Simulation summary

PET-OMAD-S (machine-learned potential) gives RbSnBr₂I (space group P4/mmm) an enthalpy of formation of -1.19 eV per atom.
r2SCAN+D3(BJ) gives ZrTiS3Se (space group P3m1) an enthalpy of formation of -1.64 eV per atom.
rev-vdW-DF2 predicts that TiSnTe₄ (titanium tin telluride) (space group P3m1) has an enthalpy of formation of -0.36 eV per atom.
MACE-MPA-0 (machine-learned potential) predicts that IrAgCuAl9 (space group P4mm) has an enthalpy of formation of -0.15 eV per atom.
MACE-MPA-0 (machine-learned potential) gives Zr₂NiAuIn intermetallic (space group Cmmm) an enthalpy of formation of -0.52 eV per atom.
PBEsol predicts that TaNbCN (space group P3m1) has an enthalpy of formation of -0.40 eV per atom.
r2SCAN predicts that HfWO₅ (hafnium tungsten oxide) (space group Pmn2₁) (remark: doubtful: it includes the strain energy of another functional's geometry) has an enthalpy of formation of -2.84 eV per atom.
LDA predicts that Sc2InN3 (space group C2/m) (remark: doubtful: it includes the strain energy of another functional's geometry) has an enthalpy of formation of -1.51 eV per atom.
AM05 predicts that AuGa₂ intermetallic (space group P3̄m1) has an enthalpy of formation of -0.14 eV per atom.
rVV10 gives LiTi₃Se₆ (lithium titanium selenide) (space group P3̄m1) (remark: doubtful: it includes the strain energy of another functional's geometry) an enthalpy of formation of -1.12 eV per atom.
PBEsol gives Ba₂TiPbO₆ (barium titanium lead oxide) (space group Fm3̄m) an enthalpy of formation of -2.50 eV per atom.
PBE gives Co₂Ni₃Si₁₀ (cobalt nickel silicide) (space group R3̄m) (remark: doubtful: it includes the strain energy of another functional's geometry) an enthalpy of formation of -0.37 eV per atom.